Simulation summary

| Crystal | System | Theory | Sn–O_carboxyl bond distance [Å] | Bond distance between tin and the hydroxyl oxygen [Å] | min. Sn–water bond length [Å] | Largest Sn–Ow bond distance [Å] |
|---|---|---|---|---|---|---|
| [Sn(C₂H₃O₂)(OH)₃(H₂O)₂](aq) | distorted octahedral, singlet, ligand bound by 1 carboxyl O; ligand, in any protonation state: acetate | B3LYP-D4/C-PCM with no outer waters | 2.112 | 2.021 | 2.204 | 2.279 |